Simulation summary

Within rev-vdW-DF2, the loss of one O atom from adsorbed CF3CO to the Ir(100) surface, leaving CCF3* and O* is found to have a length of the breaking O-C bond in the transition state of 2.03 Å, a modulus of the imaginary harmonic frequency of the transition structure on a rigid slab of 363 cm^-1, a net charge on the adsorbate at the saddle point (Bader partitioning) of -0.97 e and a ZPE(TS) − ZPE(reactant state) of -0.05 eV.